Simulation summary

At the r2SCAN level, Mo2PtC [No. 164] shows a colour CIELAB (L*) of 80, a colour CIELAB (a*) of 6, a colour CIELAB (b*) of 8 and a colour CIELAB (C*) of 10.
According to r2SCAN+U, Fe2CrO5 [No. 15] has a shear modulus of 88.1 GPa, a Young's modulus of 231 GPa, a Poisson ratio of 0.31, a density of 4.99 g/cm³, a hydrostatic bulk modulus of 202 GPa and a universal anisotropy index of 0.29.
According to r2SCAN, Cu5Au2Zn5 [No. 12] has a permittivity at 633 nm (ε1) of -14 and a permittivity at 633 nm (ε2) of 5.0.
At the r2SCAN level, Li6TeS2 [No. 139] shows a formation energy of -1.37 eV per atom.
At the r2SCAN level, MgCd(AsO4)F [No. 15] shows a field gradient Vzz (As) of -1.41 ×10²¹ V/m², a field gradient's asymmetry (As) of 0.79, a quadrupole coupling size (As) of 10.6 MHz, a highest NQR line (As) of 5.85 MHz, a field gradient Vzz (F) of -5.35 ×10²¹ V/m² and a field gradient's asymmetry (F) of 0.32.
According to r2SCAN+rVV10, C16H14Cl2O2 [P-1] has an electrons per atom (filled shells, C 2p) of 2.8, a band centre from the valence band top (filled shells, C 2p) of -4.57 eV, an electrons per atom (filled shells, H 1s) of 0.7, a band centre from the valence band top (filled shells, H 1s) of -5.32 eV, an electrons per atom (filled shells, O 2p) of 4.5 and a band centre from the valence band top (filled shells, O 2p) of -3.61 eV.
According to r2SCAN, Pu2Rh3As [No. 166] has a states at the Fermi level of 0.86 per eV per atom.
At the r2SCAN level, CaSiB [No. 187] shows a wavelength (dip in reflectance) of 540 nm and a reflectance (dip in reflectance) of 24 %.
At the r2SCAN level, Sc2VInC [No. 123] shows a mean Bader basin volume (Sc) of 11.2 Å³, a mean Bader basin volume (V) of 14.5 Å³, a mean Bader basin volume (In) of 32.6 Å³ and a mean Bader basin volume (C) of 15.9 Å³.
According to r2SCAN+U, CaBiFe2O6 [No. 107] has a states at the Fermi level of 0.074 per eV per atom.
At the r2SCAN level, LaMg6Ag4 [No. 187] shows a states at the Fermi level of 0.51 per eV per atom.
According to r2SCAN shifted to the HSE06 gap, La3NbO4Se2F2 [No. 62] has a refractive index at long wavelengths of 2.29, an electronic permittivity of 5.24, a refractive index at 589 nm of 2.39, a birefringence at long wavelengths of 0.061, a birefringence at 589 nm of 0.070 and an onset of direct absorption at 1 per μm of 3.22 eV.
At the HSE06 level, Ba2SrBiO6 [No. 163] shows a calculated least direct gap of 0.43 eV.
At the r2SCAN level, LaPd4Au2 [No. 139] shows a calculated band gap with spin-orbit coupling of 0.00 eV.
According to r2SCAN, Y2B4C [No. 71] has a reflectance (450 nm) of 39 %, a reflectance (550 nm) of 36 %, a reflectance (633 nm) of 47 % and a reflectance (650 nm) of 48 %.
According to r2SCAN, Pd12Sn3Te [P4/mmm] has a mean Bader basin volume (Pd) of 16.1 Å³, a mean Bader basin volume (Sn) of 15.6 Å³ and a mean Bader basin volume (Te) of 19.3 Å³.